Simulation summary

At the DFT-PBEsol level, orthorhombic ordered KCl$_{0.6}$Br$_{0.4}$ in Immm shows an a of 4.474 angstrom, a lattice constant b of 6.359 angstrom, a cell parameter along the c axis of 22.46 angstrom, a crystallographic density D$_{x}$ of 2.399 g cm⁻³, a mean NN distance of 3.130 angstrom and a shortest nearest-neighbor distance of 3.105 angstrom.

According to DFT (r2SCAN), CdZn2Te3 in P3m1 has an a of 4.418 angstrom and a cell parameter along the c axis of 10.90 angstrom.

At the DFT-PBE level, monoclinic ordered TiSi$_{0.75}$Ge$_{0.25}$ in P2/m shows an a of 7.332 angstrom, a lattice constant b of 4.295 angstrom and a cell parameter along the c axis of 8.452 angstrom.

According to DFT-PBEsol, a (010) film of Pd3P (about 7 Å thick) has an a of 5.131 angstrom, a lattice constant b of 6.022 angstrom, a mean NN distance of 2.283 angstrom and a thickness excluding van der Waals radii of 5.990 angstrom.